{"compound": "the reaction Ir(hfac)(CO)2(g) + 7 H2O(g) → Ir(s) + CF3CHO(g) + 5 CO2(g) + 11/2 H2(g) + 3 HF(g)", "system": "hfac: hexafluoroacetylacetonate", "method": "rev-vdW-DF2", "remark": "this method missed its lab check, putting depositions too far uphill", "ΔE_rxn (electronic) [eV]": 0.55, "thermodynamic driving force as ΔG of reaction at 200 °C, each gas at 1 bar [eV]": -4.48, "thermodynamic driving force as ΔG of reaction at 300 °C, each gas at 1 bar [eV]": -5.29, "thermodynamic driving force as ΔG of reaction at 400 °C, each gas at 1 bar [eV]": -6.11}